First-principles data

When FrLiSO3·2H2O (Cm) is calculated with r2SCAN meta-GGA, the valence-band separation E$_{v1}$ − E$_{v2}$ is 0.83 eV.